Computed values

near-interfacial V_O in an amorphous HfO2/Al2O3 bilayer, both layers amorphous (4.1 Å into the amorphous HfO2 from interface 1, at a site bonded to 3 Hf) was studied in HSE06 (remark: one site in one model; the glass itself may hold the carrier; this method missed its lab check; includes rebonding), where its Franck–Condon (vertical) transition level from charge -2 to -1, above Ev of a-HfO2 equals 4.11 eV, its energy gained by relaxing the defect in charge state -1 from the geometry of charge state -2 equals 0.98 eV and its total mass-weighted displacement, -1/-2 equals 5.7 amu^½ Å.

Ta substituting for Hf near the a-HfO2/a-SiO2 interface (0.1 Å into the amorphous HfO2 from interface 2, at a site bonded to 7 O) was studied in HSE06 (remark: one site in one model; a metastable level; includes a wider rearrangement of the stack; this method missed its lab check; includes rebonding), where its Franck–Condon (vertical) transition level from charge +1 to 0, above Ev of a-HfO2 equals 5.65 eV, its energy gained by relaxing the defect in charge state 0 from the geometry of charge state +1 equals 1.28 eV, its Franck–Condon (vertical) transition level from charge 0 to +1, above Ev of a-HfO2 equals 3.01 eV, its energy gained by relaxing the defect in charge state +1 from the geometry of charge state 0 equals 1.36 eV and its total mass-weighted displacement, +1/0 equals 7.6 amu^½ Å.